crystal  system  functional  remark  Bader charge on the attacked S atom [e]  net Bader charge on the departing S [e]
GeS₂ glass  reaction S-S + HF → S-F + H-S of one molecule with one S-S bond, at one 2.06 Å bond picked for a low transition state, with the attacked S bonded to 2 S, and the leaving S to 1 S and 1 Ge at an angle of 96° to the bond, before the molecule comes  r²SCAN+rVV10  a learned potential made the glass  0.02  -0.35